- ferroelectric orthorhombic HfO2, C atom occupying an O lattice site paired with a Ti atom occupying a Hf lattice site, charge +1, spin 1/2, on the O site with 3 Hf at a mean 2.10 Å, about C1 symmetry, nucleus: Ti with 6 O at 1.92 to 2.20 Å and 1 C at 1.94 Å, part of the defect, 1.94 Å from the atom with the most spin: PBEsol on HSE06 geometries (remark: transition-metal guests' couplings missed their lab check; this charge is never the stable one; the electron may be partly the host's own; the orbital term is left out, and may be large) dipolar hyperfine constant T for ⁴⁷Ti (A∥ = a_iso + 2T) -4.18 MHz
- a-InZnO (In:Zn = 1:5), Zn atom (bonded to 5 O; to 4 O without the defect; 3.71 Å from the defect) at an O vacancy holding one H (charge -1; as H on metal; the missing O was bonded to 2 In and 1 Zn; nearest metals In at 1.7 Å, Zn at 1.8 Å, In at 2.6 Å, Zn at 2.8 Å and In at 3.0 Å): HSE06 on r²SCAN geometries (remark: such values missed their lab check; a learned potential made the glass; it may ionize in a larger cell; metals trap two of the electrons, and in HSE06 such forms are almost never as stable as charge +1) C_Q (e²qQ/h) of ⁶⁷Zn -12.4 MHz
- amorphous SiO2 with 4.1 Si-CH3 per nm², O atom (bonded to C and Hf; one of 4 alike) of intact adsorbed Hf(OEt)4, coverage 0.34 per nm²: r²SCAN on r²SCAN+rVV10 geometries (remark: one small patch, and a learned potential made the glass) ground-state q_Bader(O) -1.23 e, q_Bader(O) with the core hole (hole charge included) -0.71 e, Bader electron gain ΔN of the adsorbate in response to core ionization (overestimates the transferred charge) 0.06, difference between the highest and lowest initial-state O 1s shifts of like atoms 0.22 eV
- amorphous Ga-Zn oxide (Ga:Zn = 5:1), O atom (bonded to 2 Ga and 1 Zn; 3.57 Å from the defect) at interstitial H (charge -1; as a hydroxyl; nearest metals Ga at 2.3 Å, Ga at 2.4 Å, Ga at 2.4 Å, Zn at 2.7 Å and Ga at 3.1 Å): r²SCAN (remark: not checked against measurements; a learned potential made the glass; metals trap two of the electrons; includes a lasting rearrangement of the glass; without the cell's charged background, about 0.2 eV higher per unit of positive charge; with the core hole its sign may differ) initial-state O 1s core-level binding energy shift relative to the O average in the defect-free film 0.01 eV, O 1s binding energy shift in the initial-state approximation, relative to the same atom without the defect 0.07 eV
- 3C-CSi (F-43m), Pt atom occupying a Si lattice site, 3C polytype, charge +1, spin 1/2, about C1 symmetry, nucleus: Pt with 4 C at 2.01 to 2.03 Å, part of the defect and with the most spin: DD-PBE0 on HSE06 geometries (remark: transition-metal guests' couplings missed their lab check; the orbital term is left out, and may be large) b(¹⁹⁵Pt) (A_∥ = a_iso + 2b) 315 MHz
- Si(001)–Si4O5N2 interface, Si atom (bonded to 2 O at 1.60 to 1.75 Å and 2 N at 1.67 Å; 1.6 Å from the defect's centre; 1.0 Å into the amorphous Si4O5N2 from the interface) at an N vacancy (charge +1; 0.4 Å into the amorphous Si4O5N2 from the interface) in a stack: r²SCAN ΔSCF on HSE06 geometries (remark: atoms' shifts narrowly missed their lab check; one small model of the interface; atoms move off their sites; the frozen core made Si's shifts 12% too large in test molecules; includes this model's interface dipole) binding-energy shift of the Si 2p photoemission line from its mean position in the defect-free Si interior 3.84 eV
- SiH2I2 adsorbate on the CoSi(100) slab with mixed Co–Si termination and a pre-existing Cl adlayer of 8.5 atoms/nm², 1.17 nm² cell: RPBE//rev-vdW-DF2 (remark: the same calculation in rev-vdW-DF2 missed its lab check on clean surfaces; the surface itself rearranges; it may split as it lands; an adsorbate has partly split; an adsorbed state may be short-lived; it binds differently on the clean surface) adsorption energy difference from the bare surface (positive if weaker) 1.43 eV
- product complex of the gas-phase protolysis Ti(N(CH3)2)2Cl2 + HCl → Ti(N(CH3)2)Cl3 + HN(CH3)2, singlet: ωB97X-D3(BJ) S_rel (298 K, 1 bar, separated reactants as zero) -167.3 J/(mol K), sum of Hirshfeld charges on the atoms of the first reactant 0.07 e
- Ga dangling bond back-bonded to three N atoms near the interface of SiO2 on the polar faces of GaN, 0.7 Å into the GaN from interface 1, the Ga face, (0001), of GaN against SiO2, total charge 0, reaction: Ga• + H2S → Ga-SH + H: RPBE (remark: one path at one site in one model; the released atom ends up bonded, not free; not checked against measurements) formation energy of the initial state from the neutral dangling bond and gas-phase H2S 1.03 eV, ΔE_FS vs. DB⁰ + H2S(g) 1.68 eV
- pseudomorphic Si0.5Ge0.5 on Si(001), Si atom (bonded to 2 Si at 2.35 to 2.59 Å and 2 Ge at 2.38 to 2.49 Å; 2.1 Å from the defect's centre; 3.5 Å into the Si0.5Ge0.5 from the interface) at a Ge vacancy (charge -2; 2.1 Å into the Si0.5Ge0.5 from the interface) in a stack: HSE06 ΔSCF (remark: atoms' shifts narrowly missed their lab check; one small model of the interface; the frozen core made Si's shifts 12% too large in test molecules) Si 2p CLS vs. the same atom with the defect absent -0.71 eV
- monolayer SiS in the SnS structure, in a form with no polar shift, on the polar form's lattice: r²SCAN (remark: not checked against measurements; the gap closes away from the polar form, so it's sensitive to the k-mesh; the gap closes, so it's sensitive to the k-mesh) relative energy E_rel with the polar configuration as reference 1608.24 meV per 4-atom cell
- clean Ag(111) surface, surface Ag atom (bonded to 9 Ag, and to Ti of the adsorbate; 0.1 Å below the adsorbate-free surface's top heavy atom) beside the adsorbed product of the step TiCl4 → TiCl3* + Cl*, coverage 0.87 per nm²: PBEsol ΔSCF on r²SCAN+rVV10 geometries (remark: its lab check passed, but had no case like this; the product may have lower forms) Ag 3d5/2 BE (vs. E_F, one-point calibration to experiment) 368.40 eV, silver 3d5/2 core-electron binding energy shift (ΔCEBE) from the same level in the substrate 0.09 eV